N2 adsorption complex on clean Ir(111), 0.98 intact molecules per nm² / vdW-DF2 / shortest N(adsorbate)-Ir(surface) bond length: 1.99 angstrom